When the reaction Al(CH3CH(CH2)CH3)2(CH2CHCH2)* → Al(CH3CH(CH2)CH3)2* + CH2CHCH2* on Al/Co-terminated CoAl(110) is calculated with RPBE//rev-vdW-DF2 (remark: this method puts whole depositions too far uphill; a bond is so stretched that an adsorbate may be little more than its pieces; the program warned about an electronic state), the reaction energy relative to isolated adsorbed species, without coadsorbate interactions is -0.18 eV. We ran HSE06-D3(BJ)//r2SCAN+rVV10 on the reaction ZnH2* → Zn vacancy + ZnH2(g) at a top Zn atom (originally bonded to 4 F and 1 O) on fluorine-passivated wurtzite ZnO(10$\bar{1}$0) with 11.9 fluorine atoms per nm² (1.34 nm² cell) (remark: not checked against measurements; a state may be metastable; the surface is metastable, as it has a lower form) and found that its ΔE$_{des}$ of the etch product is 1.94 eV.